First-principles data

When NbSb3O10 in Cm, #8 is calculated with DFT-PBEsol, the mixing energy relative to Sb2O5 and Nb2O5 in the Cmcm structure is 8.937 meV/atom.